[r2SCAN] amorphous InGaZnO_x (In/Ga/Zn molar ratio 1/4/1), O atom (bonded to 2 In and 2 Ga; to 1 In and 2 Ga without the defect; 3.41 Å from the defect) at an O vacancy holding one H (charge -1; as H on metal; the missing O was bonded to 1 In, 2 Ga and 1 Zn; nearest metals Zn at 2.1 Å, In at 2.2 Å, Ga at 2.2 Å, Ga at 2.8 Å and Zn at 3.1 Å) (remark: not checked against measurements; a learned potential made the glass; it may ionize in a larger cell; metals trap two of the electrons, and in HSE06 such forms are almost never as stable as charge +1; without the cell's charged background, about 0.2 eV higher per unit of positive charge; with the core hole its sign may differ): ΔEB(O 1s, initial state) with respect to the pristine-film O average = -0.22 eV, O 1s binding energy shift without final-state effects, relative to the same atom in the absence of the defect = 0.27 eV
[r2SCAN] amorphous ternary oxide containing indium and zinc in a mole ratio of 5 to 1, O atom (bonded to 3 In and 1 Zn; to 2 In and 1 Zn without the defect; 2.93 Å from the defect) at interstitial H (charge -1; as a hydroxyl; nearest metals Zn at 2.4 Å, In at 2.6 Å, In at 2.9 Å, In at 3.0 Å and In at 3.0 Å) (remark: not checked against measurements; a learned potential made the glass; the structure isn't a minimum in HSE06; it may ionize in a larger cell; metals trap two of the electrons, and in HSE06 such forms are almost never as stable as charge +1; includes a lasting rearrangement of the glass; without the cell's charged background, about 0.2 eV higher per unit of positive charge; with the core hole its sign may differ): ΔEB(O 1s, initial state) with respect to the pristine-film O average = -0.15 eV, O 1s binding energy shift without final-state effects, relative to the same atom in the absence of the defect = -0.42 eV
[r2SCAN] amorphous In-Zn oxide (In:Zn = 2:1), O atom (bonded to 3 In and 1 Zn; 3.10 Å from the defect) at an O vacancy holding one H (charge +1; as H on metal; the missing O was bonded to 3 In; nearest metals In at 2.1 Å, In at 2.2 Å, In at 2.5 Å, Zn at 3.1 Å and Zn at 3.1 Å) (remark: not checked against measurements; a learned potential made the glass; without the cell's charged background, about 0.2 eV higher per unit of positive charge; with the core hole its sign may differ): ΔEB(O 1s, initial state) with respect to the pristine-film O average = 0.01 eV, O 1s binding energy shift without final-state effects, relative to the same atom in the absence of the defect = 0.30 eV
[r2SCAN] amorphous ternary oxide containing gallium and zinc in a mole ratio of 5 to 1, O atom (bonded to 3 Ga; 2.66 Å from the defect) at an O vacancy holding two H (charge +2; as one H on metal and a hydroxyl; the missing O was bonded to 2 Ga and 1 Zn; nearest metals Ga at 1.8 Å, Ga at 2.1 Å, Zn at 2.5 Å, Ga at 2.9 Å and Ga at 3.1 Å) (remark: not checked against measurements; a learned potential made the glass; without the cell's charged background, about 0.2 eV higher per unit of positive charge; with the core hole its sign may differ): ΔEB(O 1s, initial state) with respect to the pristine-film O average = 0.77 eV, O 1s binding energy shift without final-state effects, relative to the same atom in the absence of the defect = 0.08 eV
[r2SCAN] amorphous ternary oxide containing indium and gallium in a mole ratio of 1 to 1, O atom (bonded to 4 In; 3.09 Å from the defect) at an O vacancy holding two H (charge 0; as two H on metals; the missing O was bonded to 2 In and 1 Ga; nearest metals Ga at 1.7 Å, In at 2.2 Å, In at 2.2 Å, In at 3.6 Å and Ga at 3.7 Å) (remark: not checked against measurements; a learned potential made the glass; with the core hole its sign may differ): ΔEB(O 1s, initial state) with respect to the pristine-film O average = 0.58 eV, O 1s binding energy shift without final-state effects, relative to the same atom in the absence of the defect = 0.15 eV
[r2SCAN] amorphous InGaZnO_x (In/Ga/Zn molar ratio 3/2/1), O atom (bonded to 3 In and 1 Ga; 3.54 Å from the defect) at an O vacancy holding one H (charge +1; as H on metal; the missing O was bonded to 3 In and 1 Ga; nearest metals In at 2.1 Å, In at 2.3 Å, In at 2.3 Å, Ga at 2.4 Å and Ga at 3.7 Å) (remark: not checked against measurements; a learned potential made the glass; without the cell's charged background, about 0.2 eV higher per unit of positive charge; with the core hole its sign may differ): ΔEB(O 1s, initial state) with respect to the pristine-film O average = 0.42 eV, O 1s binding energy shift without final-state effects, relative to the same atom in the absence of the defect = 0.05 eV
[r2SCAN] amorphous InGaZnO_x (In/Ga/Zn molar ratio 4/1/1), O atom (bonded to 2 In and 1 Zn; 3.07 Å from the defect) at an O vacancy with one H 3.7 Å away (charge -1; as H on metal; the missing O was bonded to 4 In; the metals nearest to the vacant site are Ga at 1.7 Å, In at 1.7 Å, In at 1.8 Å, In at 3.2 Å and Zn at 3.6 Å) (remark: not checked against measurements; a learned potential made the glass; it may ionize in a larger cell; metals trap two of the electrons, and in HSE06 such forms are almost never as stable as charge +1; without the cell's charged background, about 0.2 eV higher per unit of positive charge; with the core hole its sign may differ): ΔEB(O 1s, initial state) with respect to the pristine-film O average = -0.51 eV, O 1s binding energy shift without final-state effects, relative to the same atom in the absence of the defect = -0.15 eV
[r2SCAN] amorphous ternary oxide containing indium and gallium in a mole ratio of 1 to 5, O atom (bonded to 3 Ga; 3.18 Å from the defect) at interstitial H (charge -1; as a hydroxyl; nearest metals Ga at 2.4 Å, In at 2.6 Å, Ga at 2.6 Å, Ga at 2.9 Å and In at 3.2 Å) (remark: not checked against measurements; a learned potential made the glass; metals trap two of the electrons, and in HSE06 such forms are almost never as stable as charge +1; includes a lasting rearrangement of the glass; without the cell's charged background, about 0.2 eV higher per unit of positive charge; with the core hole its sign may differ): ΔEB(O 1s, initial state) with respect to the pristine-film O average = 0.65 eV, O 1s binding energy shift without final-state effects, relative to the same atom in the absence of the defect = 0.03 eV
[r2SCAN] amorphous InGaZnO_x (In/Ga/Zn molar ratio 2/3/1), O atom (bonded to 3 Ga; 2.64 Å from the defect) at an O vacancy with one H 3.0 Å away (charge -1; as H on metal; the missing O was bonded to 2 Ga and 1 Zn; the metals nearest to the vacant site are Zn at 1.8 Å, In at 2.0 Å, In at 2.5 Å, Ga at 3.3 Å and Ga at 3.5 Å) (remark: not checked against measurements; a learned potential made the glass; metals trap two of the electrons, and in HSE06 such forms are almost never as stable as charge +1; includes a lasting rearrangement of the glass; without the cell's charged background, about 0.2 eV higher per unit of positive charge; with the core hole its sign may differ): ΔEB(O 1s, initial state) with respect to the pristine-film O average = 0.96 eV, O 1s binding energy shift without final-state effects, relative to the same atom in the absence of the defect = 0.23 eV
[r2SCAN] amorphous In-Zn oxide (In:Zn = 1:2), O atom (bonded to 2 In and 2 Zn; to 2 In and 1 Zn without the defect; 3.20 Å from the defect) at interstitial H (charge -1; as a hydroxyl; nearest metals Zn at 2.5 Å, Zn at 2.6 Å, Zn at 2.7 Å, Zn at 2.8 Å and Zn at 2.9 Å) (remark: not checked against measurements; a learned potential made the glass; it may ionize in a larger cell; metals trap two of the electrons, and in HSE06 such forms are almost never as stable as charge +1; includes a lasting rearrangement of the glass; without the cell's charged background, about 0.2 eV higher per unit of positive charge; with the core hole its sign may differ): ΔEB(O 1s, initial state) with respect to the pristine-film O average = 0.51 eV, O 1s binding energy shift without final-state effects, relative to the same atom in the absence of the defect = 0.49 eV
[r2SCAN] amorphous InGaZnO_x (In/Ga/Zn molar ratio 2/1/3), O atom (bonded to 2 In and 2 Zn; 3.04 Å from the defect) at an O vacancy (charge +2; the missing O was bonded to 1 Ga and 3 Zn; nearest metals Zn at 2.2 Å, Ga at 2.2 Å, Zn at 2.2 Å, Zn at 2.6 Å and Ga at 3.2 Å) (remark: not checked against measurements; a learned potential made the glass; includes a lasting rearrangement of the glass; without the cell's charged background, about 0.2 eV higher per unit of positive charge; with the core hole its sign may differ): ΔEB(O 1s, initial state) with respect to the pristine-film O average = 0.15 eV, O 1s binding energy shift without final-state effects, relative to the same atom in the absence of the defect = 0.34 eV
[r2SCAN] amorphous InGaZnO_x (In/Ga/Zn molar ratio 1/1/2), O atom (bonded to 4 Zn; 3.77 Å from the defect) at an O vacancy holding one H (charge -1; as H on metal; the missing O was bonded to 2 In and 2 Zn; nearest metals Zn at 1.9 Å, In at 2.1 Å, Zn at 2.7 Å, In at 3.0 Å and Ga at 3.2 Å) (remark: not checked against measurements; a learned potential made the glass; metals trap two of the electrons, and in HSE06 such forms are almost never as stable as charge +1; without the cell's charged background, about 0.2 eV higher per unit of positive charge; with the core hole its sign may differ): ΔEB(O 1s, initial state) with respect to the pristine-film O average = 0.29 eV, O 1s binding energy shift without final-state effects, relative to the same atom in the absence of the defect = 0.02 eV